First-principles data

| Compound | Space group | Case | Functional | Density of states within about 0.4 eV of the Fermi level [states/eV per atom] |
|---|---|---|---|---|
| TiAl2 | I41/amd, no. 141 | neutral C_i, 24-atom supercell | PBE | 0.463 |
| Hf4Zr2AlGa | Pmm2 | - | PBE | 0.944 |
| TaNbC2 | P-6m2 | Sb substituting for Nb, 1 in 9 | LDA | 0.574 |
| Ti2HfCN2 | P3m1, no. 156 | neutral v_Hf, 24-atom supercell | LDA | 0.266 |